First-principles data

Task: estimate the r2SCAN meta-GGA result for Cu3Al5 in C2/m (pressurized to 8 GPa).
Answer: electronic DOS in a window of about ±0.2 eV centered on the Fermi energy 0.303 states/eV per atom

Q: What does r2SCAN meta-GGA give for Ti3CoPt2Si3 in P3m1 (+2% biaxial strain in the (0001) plane)?
A: The electronic DOS in a window of about ±0.2 eV centered on the Fermi energy is 0.576 states/eV per atom, the strain-induced change in total energy is 8.412 meV/atom and the average in-plane stress (tensile positive) is 4.243 GPa.